{"compound": "Sr2Mn2SnO8", "space_group": "C2/m", "method": "r2SCAN+U", "electron effective mass [m₀]": 2.40}
{"compound": "ScTaRh2Sb2", "space_group": "Pmn2_1", "method": "r²SCAN", "electron effective mass [m₀]": 0.83}
{"compound": "C20H18N4", "space_group": "P-1", "method": "r2SCAN+rVV10", "electron effective mass [m₀]": 3.80}
{"compound": "Na4PbF6", "space_group": "Cmcm", "method": "r²SCAN", "electron effective mass [m₀]": 0.86}
{"compound": "Cs2Rb2CdP2", "space_group": "R-3m", "method": "r2SCAN+rVV10", "electron effective mass [m₀]": 0.30}
{"compound": "FeHfSbO6", "space_group": "P42nm", "method": "r2SCAN+U", "electron effective mass [m₀]": 3.80}
{"compound": "CuNpI6", "space_group": "C2/m", "method": "r2SCAN+rVV10", "electron effective mass [m₀]": 3.60}
{"compound": "Na2LaReN4", "space_group": "Pmn2_1", "method": "r²SCAN", "electron effective mass [m₀]": 2.40}
{"compound": "K2HgZnF6", "space_group": "Fm-3m", "method": "r²SCAN", "electron effective mass [m₀]": 0.49}
{"compound": "Na5ICl4", "space_group": "I4/m", "method": "r2SCAN+rVV10", "electron effective mass [m₀]": 0.38}
{"compound": "Se2Br", "space_group": "C2/m", "method": "r2SCAN+rVV10", "electron effective mass [m₀]": 0.37}
{"compound": "Sr3Ca5Mn8O24", "space_group": "P4/mmm", "method": "r2SCAN+U", "electron effective mass [m₀]": 0.48}
{"compound": "Sr2PI", "space_group": "R-3m", "method": "r2SCAN+rVV10", "electron effective mass [m₀]": 0.44}
{"compound": "FrLiTe", "space_group": "P4/nmm", "method": "r2SCAN+rVV10", "electron effective mass [m₀]": 0.26}
{"compound": "Sr6AsN2I3", "space_group": "C2/m", "method": "r2SCAN+rVV10", "electron effective mass [m₀]": 0.56}
{"compound": "Ba2Zn(BO3)2", "space_group": "C2/m", "method": "r²SCAN", "electron effective mass [m₀]": 0.51}
{"compound": "Zn3Al2Cr12Se24", "space_group": "I-4m2", "method": "r²SCAN", "electron effective mass [m₀]": 0.45}
{"compound": "CaSeO4 (calcium selenate)", "space_group": "P6_422", "method": "r²SCAN", "electron effective mass [m₀]": 0.61}
{"compound": "RbAu2PS4", "space_group": "I222", "method": "r2SCAN+rVV10", "electron effective mass [m₀]": 0.61}
{"compound": "Cs3La2YTe6", "space_group": "C2/m", "method": "r2SCAN+rVV10", "electron effective mass [m₀]": 0.54}
{"compound": "Ba4NpS6", "space_group": "R-3c", "method": "r2SCAN+rVV10", "electron effective mass [m₀]": 3.80}
{"compound": "AuAsO4", "space_group": "C2/c", "method": "r²SCAN", "electron effective mass [m₀]": 4.00}
{"compound": "LiCuMnCl6", "space_group": "P4_2nm", "method": "r2SCAN+U", "electron effective mass [m₀]": 3.10}
{"compound": "VNICl3", "space_group": "P-1", "method": "r2SCAN+U+rVV10", "electron effective mass [m₀]": 27.00}
{"compound": "C10H10Br2Cl4CoN2", "space_group": "P-1", "method": "r2SCAN+rVV10", "electron effective mass [m₀]": 6.90}
{"compound": "RbZn4As2P", "space_group": "P4/mmm", "method": "r²SCAN", "electron effective mass [m₀]": 0.24}
{"compound": "KNaZnS2", "space_group": "C2/c", "method": "r2SCAN+rVV10", "electron effective mass [m₀]": 0.30}
{"compound": "Y(SeO3)F", "space_group": "P2_1/c", "method": "r²SCAN", "electron effective mass [m₀]": 1.70}
{"compound": "C2H2CdClN3", "space_group": "C2/c", "method": "r2SCAN+rVV10", "electron effective mass [m₀]": 0.63}
{"compound": "K4Au2SbAs", "space_group": "Amm2", "method": "r2SCAN+rVV10", "electron effective mass [m₀]": 0.34}
{"compound": "Bi3ScCr2O12", "space_group": "C2/c", "method": "r²SCAN", "electron effective mass [m₀]": 2.60}
{"compound": "SbNH3F6", "space_group": "C2/c", "method": "r2SCAN+rVV10", "electron effective mass [m₀]": 0.98}